DFT results

PBE0-D3(BJ)//ωB97X-D3(BJ) run on gas-phase dissociative ionization e⁻ + SiMe2I → SiMe2⁺ + I + 2 e⁻ (remark: not checked against measurements) finished: thermochemical threshold energy at 0 K = 10.16 eV
PBEsol at r2SCAN's lattice run on c-Si, Al–N defect pair (Al_Si–N_Si), trigonal C_3v center, charge q = 0 finished: mean distance from N to 3 Si neighbours (for the defect's N, 64-site cell, one k-point) = 1.974 Å, bond length Al-N (at the defect, 64-site cell, one k-point) = 2.106 Å
HSE06 on r2SCAN geometries run on amorphous indium gallium zinc oxide with an atomic ratio of In:Ga:Zn = 10:1:1, O atom (bonded to 4 In; 3.11 Å from the defect) at an O vacancy holding two H (charge 0; as two H on metals; the missing O was bonded to 4 In; nearest metals In at 2.1 Å, In at 2.2 Å, In at 2.3 Å, In at 2.3 Å and In at 3.4 Å) (remark: such values missed their lab check; a learned potential made the glass) finished: quadrupole coupling C_Q of ¹⁷O = 1.88 MHz
harmonic transition-state theory on r2SCAN+rVV10//rev-vdW-DF2 run on reaction iPr-dad* → CH3CH(CH3)NCHCNCH(CH3)CH3* + H* on Si-terminated CoSi2(111), iPr-dad: 1,4-diisopropyl-1,4-diazabutadiene (remark: the same calculation in rev-vdW-DF2 missed its lab check on barriers; the barrier may be too low, as DFT didn't follow the whole path) finished: log10 of the forward rate constant in s⁻¹ (200 °C) = 8.8, log10 of the forward rate constant in s⁻¹ (300 °C) = 9.7, log10 of the forward rate constant in s⁻¹ (400 °C) = 10.4, log10 of the backward rate constant in s⁻¹ (300 °C, per site at unit coverages) = 6.1, log10 of the reaction probability per collision from the gas (300 °C) = 0.0
rev-vdW-DF2 run on Al(CH₃)₂F(ads) → Al(CH₃)₂(ads) + F(ads) on the Mo(111) surface (remark: this method puts whole depositions too far uphill) finished: reaction energy (each species adsorbed separately) = 0.56 eV
PBEsol run on a single Ru adatom on Cu(111) with Co in a quarter of its top layer (remark: a lower site may have been missed; the added element's arrangement is assumed) finished: distance to the nearest Cu atom (at the easiest hop's saddle) = 2.28 Å, height above the clean surface's outermost atom (at the easiest hop's saddle) = 1.67 Å, Bader charge (at the easiest hop's saddle) = 0.00 e, magnitude of its Hirshfeld spin moment (at the easiest hop's saddle) = 2.12 μB
r2SCAN run on InGaZnO4 (P2/m), N on O's site, Ga and Zn ordered in rows, charge +4, C1 symmetry, local vibrational mode: the 2nd highest of 3 found about its light atoms, an asymmetric O-N-O stretch (remark: its lab check passed, but had no case like this; further local modes may be missing) finished: isotope shift of the harmonic wavenumber (¹⁵N in place of ¹⁴N at the defect's N) = -19.4 cm-1
r2SCAN+rVV10//rev-vdW-DF2 run on surface reaction Ru(cyclo[CCHCHCHCH])_ads → Ru_ads + cyclo[CCHCHCHCH]_ads on Ru(10-11) (remark: this method puts whole depositions too far uphill) finished: reaction energy (each species adsorbed separately) = -0.01 eV
ωB97M-V//ωB97X-D3(BJ) run on gas-phase SrO homolysis to Sr and O (remark: not checked against measurements) finished: bond dissociation energy at 0 K = 4.01 eV
LDA run on perovskite SrTiO3 with 1 Ga for Ti and 1 Ta for Ti in 8 formula units, lowest arrangement found, stress-free, space group R-3, pseudocubic axes a ≤ b ≤ c (remark: not checked against measurements) finished: lattice constant a = 3.866 Å, lattice constant b = 3.866 Å, lattice constant c = 3.866 Å, volume per formula unit = 57.77 Å³, mean bond angle at the anions that join octahedra = 168.7 degrees, largest deviation of a cell angle from 90° = 0.1 degrees
PBEsol ΔSCF on r2SCAN+rVV10 geometries run on hydroxylated wurtzite ZnO(0001), with 5.6 bridging OH per nm², O atom (in C2H5O; bonded to C, and to Zn of the surface; accepting 2 H bonds from O) of reacted EtOH (split into C2H5O (on Zn) and H (on O)), coverage 0.92 per nm² (remark: not checked against measurements; the slab has an unscreened polarization field; other products may be lower) finished: core-level O 1s binding-energy shift (relative to O bonded to H and C in gaseous EtOH) = -4.67 eV
ωB97M-V//ωB97X-D3(BJ) run on the gas-phase dissociative electron attachment e⁻ + VS2 → VS + S⁻ (remark: not checked against measurements; unsure, as CCSD(T) disagrees) finished: thermochemical threshold energy at 0 K = 1.68 eV
RPBE on rescaled r2SCAN geometries run on IrAl (Pm-3m), F migration by the interstitial mechanism (remark: not checked against measurements; the real crystal is probably full of vacancies, unlike this ideal one) finished: migration barrier for diffusion in three dimensions (without zero-point energy) = 0.37 eV, migration barrier for diffusion in three dimensions (with zero-point energy from r2SCAN) = 0.36 eV
r2SCAN on r2SCAN+rVV10 geometries run on standard-density a-SiO₂ network prepared by the bond-switch technique, one CO2 molecule, most stable location in one simulation box, center-to-nearest-atom distance in undisturbed glass: 3.04 Å, shortest contact: C···O 3.04 Å (remark: not checked against measurements; the glass is a bond-switching model) finished: solution energy (from the free gas, negative if bound) = -0.24 eV
r2SCAN ΔSCF on r2SCAN+rVV10 geometries run on bare Pnma-NiSi(010) (shortest cell edge along b), Si atom (bonded to 3 H, and to 2 Ni and Si of the surface) of intact adsorbed SiH3, areal coverage of 0.89 per square nanometer (remark: its lab check passed, but had no case like this; the thin slab distorts; the surface is metastable, as it has a lower form; at best metastable, as a reacted form is lower) finished: core-level Si 2p3/2 binding energy (from the Fermi level, calibrated to one measured line) = 100.14 eV, core-level Si 2p3/2 binding-energy shift (relative to the substrate's own line) = 0.58 eV, initial-state part of the Si 2p3/2 shift (relative to the substrate's own line) = 0.15 eV, final-state (screening) part of the Si 2p3/2 shift (relative to the substrate's own line) = 0.43 eV
harmonic transition-state theory on r2SCAN+rVV10//rev-vdW-DF2 run on the reaction HMe-amd* → Me-amd* + H* on Ru/Si-terminated CsCl-type RuSi(110), HMe-amd: N,N'-dimethylacetamidine, Me-amd: N,N'-dimethylacetamidinate (remark: the same calculation in rev-vdW-DF2 missed its lab check on barriers) finished: log10 of the forward rate constant in s⁻¹ (200 °C) = 6.1, log10 of the forward rate constant in s⁻¹ (300 °C) = 7.1, log10 of the forward rate constant in s⁻¹ (400 °C) = 7.9, log10 of the backward rate constant in s⁻¹ (300 °C, per site at unit coverages) = 3.7, log10 of the reaction probability per collision from the gas (300 °C) = 0.0
HSE06 on r2SCAN+rVV10 geometries run on parallel bilayer of boron phosphide on WS2 in AbA Bc stacking, site letters run upward, cations lowercase and anions uppercase, layers constrained to equal in-plane lattice constants (remark: not checked against measurements) finished: calculated band gap = 1.3 eV
ωB97X-D3(BJ) run on transition state of the gas-phase silylation SiH2Cl2 + SiH2Cl2 → SiHCl2SiHCl2 + H2, singlet pathway finished: magnitude of the imaginary frequency = 1391 cm-1, Si-H distance (additional bond between the two reactants) = 1.57 Å, Si-H Mayer bond order (additional bond between the two reactants) = 0.41, total Hirshfeld charge on the first reactant's atoms = -0.04 e
PBE0-D3(BJ)//ωB97X-D3(BJ) run on gas-phase dissociative ionization e⁻ + WF5(NEtMe) → WF5⁺ + NEtMe + 2 e⁻ (remark: not checked against measurements) finished: thermochemical threshold energy at 0 K = 12.04 eV
r2SCAN run on fcc Rh(111)/O/fcc Rh(111) junction with 7.1 O atoms per nm², stack order bottom → top, close-packed atomic rows parallel, both electrodes aligned (remark: this method missed its lab check; an idealized interface; it has moments that may be an artifact; a lower structure may exist) finished: work of separation (at the weakest cut) = 2.49 J/m²
LAK on r2SCAN geometries run on amorphous In-Ga-Zn oxide (In:Ga:Zn = 1:2:1), Ga atom (bonded to 4 O; 3.89 Å from the defect) at an O vacancy holding two H (charge +2; as one H on metal and a hydroxyl; the missing O was bonded to 1 Ga and 3 Zn; nearest metals Zn at 1.8 Å, Zn at 1.9 Å, Zn at 2.1 Å, Ga at 2.4 Å and In at 3.4 Å) (remark: such values missed their lab check; a learned potential made the glass) finished: quadrupole coupling C_Q of ⁷¹Ga = 13.1 MHz
LAK on r2SCAN geometries run on amorphous indium gallium zinc oxide with an atomic ratio of In:Ga:Zn = 2:1:1, O atom (bonded to 2 In and 1 Zn at 1.89 to 2.13 Å), sample 4, generated by quenching, no defect introduced (remark: such values missed their lab check; a learned potential made the glass) finished: quadrupole coupling C_Q of ¹⁷O = 2.65 MHz
PBEsol ΔSCF on r2SCAN+rVV10 geometries run on amorphous Si3N4 with 4.3 NH2 and 4.3 NH per nm², C atom (bonded to H and 2 C; one of 4 alike) of intact adsorbed MgCp2, coverage 0.86 per nm² (remark: its lab check passed, but had no case like this; one small patch, and a learned potential made the glass; the surface is metastable, as it has a lower form; partly dissociated, with a bond stretched by over 18%) finished: core-level C 1s binding energy (from the vacuum level of the adsorbate-free surface, calibrated to one measured line) = 287.36 eV
ωB97M-V/C-PCM//B3LYP-D4 run on GeH(SiH₃)₂–SiH₃ + H2O (aqueous Ge–Si cleavage, SiGe cluster model), pure water, 3 explicit water molecules added, direct reaction, no adduct formed (remark: this method missed its lab check; ωB97M-V's barriers for Ge and SiGe are far above those from measured etch rates) finished: Gibbs energy barrier at 25 °C (largest rise from the reactants or any minimum reached first) = 215.4 kJ/mol, log10 of the Eyring rate per bond in s⁻¹ (25 °C, in pure water) = -24.9